DFT results

Ag12Sn2BiAs (space group I4/mmm) by MACE-MPA-0 (machine-learned potential) -> incompressibility 69 GPa
TaInCd2O6 (space group R3) by HISS -> theoretical band gap Eg 4.8 eV
W5Ti2 (space group Fmmm), (001)-plane biaxial strain: -2.25% by PET-OMat-S (machine-learned potential) -> average volume per atom 16 Å^3/atom
AuPtO2 (space group P2/m), -3% uniaxial deformation along [001], cell otherwise fixed by HSE06 -> theoretical band gap Eg 0.0 eV
Ni4Zr3Si3Ge (space group Imm2), -3% (001) biaxial strain, out-of-plane dimension fixed by r2SCAN -> electronic DOS in a window of about ±0.4 eV centered on the Fermi energy 0.349 states/eV per atom, E(ε) − E(0) 37.55 meV per atom, average in-plane stress (σxx + σyy)/2 (tensile > 0) -15.10 GPa
PdTe2 (space group P-3m1), +1.5% biaxial strain in the (10-10) plane by LDA -> electronic DOS in a window of about ±0.2 eV centered on the Fermi energy 0.487 states/eV per atom, Fermi-surface average of vF 6.390 10⁵ m/s, E(ε) − E(0) 3.296 meV per atom, average in-plane stress (σxx + σyy)/2 (tensile > 0) 1.546 GPa
Ta4Sn4TeSe3 (space group I4mm), (001)-plane biaxial strain: +1% by r2SCAN+D3(BJ) -> theoretical band gap Eg 0.0 eV
OsCsF6 (space group R-3m) by PBEsol (remark: doubtful) -> orientationally averaged effective hole mass (harmonic average) 8.902 m_e
C12H10Cl2HgN2O4 (space group P-1) by rVV10 -> E_form -0.4 eV per atom
GaAl (space group R-3m) by MACE-MPA-0 (machine-learned potential) -> wavenumber of the lowest-lying optical phonon at the Brillouin zone centre (negative if imaginary) 81.82 cm⁻¹
Bi8AuZnRh2 (space group I4/mmm) by PBEsol -> theoretical band gap Eg 0.0 eV
TiGeO4 (space group C2/m), 75% unlike-species pairs, C2/m ordering by PBEsol -> average volume per atom 11 Å^3/atom
ScIn2SiO2 (space group C2/c), at 1 GPa by r2SCAN -> electronic DOS in a window of about ±0.4 eV centered on the Fermi energy 0.228 states/eV per atom
Ge4SeTe3 (space group Pm), ε_[100] = +0.8%, uniaxial by r2SCAN+rVV10 -> average volume per atom 27 Å^3/atom
RhBaO6I (space group P312), under 5 GPa pressure by DD-r2SCANH -> theoretical min. direct gap 4.681 eV
FeRuBa2O6 (space group Fm-3m), +1.5% uniaxial deformation along [111], cell otherwise fixed by r2SCAN -> maximum site-projected spin moment 4.037 μB, E(ε) − E(0) 2.334 meV per atom, stress along the uniaxial loading direction (positive for tension) 4.311 GPa